With LDA, we obtain for Li$_4$S$_3$OH$_4$ (Pm, monoclinic) (remark: doubtful: it includes the strain energy of another functional's geometry) a formation energy referenced to the Ama2 phases of LiOH and LiSH of 20.66 meV per atom.